{"formula": "tetragonal WMoBa₂O₈", "sg": "I-4", "xc": "r²SCAN", "heat of formation [eV/atom]": -2.84}